Computed values

When Mn on Hf's site in HfSiO4 (I41/amd) (net spin 5 μB at charge +2 and 4 μB at charge +1) is calculated with r2SCAN (remark: the spin is unsure; one charge would lose its carrier to a band; such energies were too low in their lab check), the vertical emission energy if radiative (electron capture at charge +2) is 5.29 eV and the vertical photoionization energy (hole release from charge +2) is 0.70 eV.
We ran HSE06 on a F_{O}-Hf_{Si} pair in alpha-quartz silicon(IV) oxide (total magnetic moment 1 μB for q = 0 and 0 μB for q = -1, metastable configuration at q = 0) (remark: one charge is never the lowest (negative U); it has rearranged away from the named sites; such energies were too low in their lab check) and found that its vertical emission energy if radiative (electron capture at charge 0) is 0.33 eV, its vertical photoionization energy (electron release from charge -1) is 5.35 eV, its vertical emission energy if radiative (hole capture at charge -1) is 2.47 eV and its vertical photoionization energy (hole release from charge 0) is 7.49 eV.
When O on N's site next to interstitial O in beta-Si3N4 (P63/m) (on the N site with 3 Si neighbours at a mean 1.73 Å, net spin 1 μB at charge 0 and 0 μB at charge -1) is calculated with r2SCAN (remark: such energies were too low in their lab check), the vertical emission energy if radiative (electron capture at charge 0) is 2.94 eV and the vertical photoionization energy (hole release from charge 0) is 2.04 eV.
We ran HSE06 on a V_{C}-H_{i} pair in 4H-carborundum (quasi-cubic (k) C site, total magnetic moment 1 μB for q = +2 and 0 μB for q = +1, metastable configuration for q = +2) (remark: one charge is never the lowest (negative U); such energies were too low in their lab check) and found that its vertical emission energy if radiative (electron capture at charge +2) is 1.65 eV and its vertical photoionization energy (hole release from charge +2) is 1.49 eV.
When Si on As's site next to a vacancy of As in zinc-blende GaAs (F-43m) (net spin 1 μB at charge +1 and 0 μB at charge 0) is calculated with HSE06 (remark: one charge is never the lowest (negative U); such energies were too low in their lab check), the vertical emission energy if radiative (electron capture at charge +1) is 0.59 eV and the vertical photoionization energy (hole release from charge +1) is 0.76 eV.
We ran HISS on Y on Zr's site next to a vacancy of O in HfZrO4 (Pc) (on the O site with 1 Hf + 2 Zr neighbours at a mean 2.11 Å, net spin 1 μB at charge -2 and 0 μB at charge -3) (remark: one charge is never the lowest (negative U); the pair isn't bound at some charges; the host also self-traps holes; such values missed their lab check) and found that its vertical emission energy if radiative (hole capture at charge -3) is 5.03 eV.
We ran r2SCAN on a Nb_{Hf}-H_{i} pair in monoclinic hafnium(IV) oxide (total magnetic moment 0 μB for q = +2 and 1 μB for q = +1, metastable configuration at q = +1) (remark: the pair isn't bound at some charges; such energies were too low in their lab check) and found that its vertical emission energy if radiative (electron capture at charge +2) is 0.79 eV and its vertical photoionization energy (electron release from charge +1) is 2.47 eV.
When an O_{N}-H_{i} pair in α-gallium mononitride (total magnetic moment 1 μB for q = +1 and 0 μB for q = 0, metastable configuration at q = +1) is calculated with HSE06 (remark: one charge is never the lowest (negative U); the pair isn't bound at some charges; such energies were too low in their lab check), the vertical emission energy if radiative (electron capture at charge +1) is 0.84 eV, the vertical photoionization energy (electron release from charge 0) is 2.99 eV, the vertical emission energy if radiative (hole capture at charge 0) is 0.23 eV and the vertical photoionization energy (hole release from charge +1) is 2.37 eV.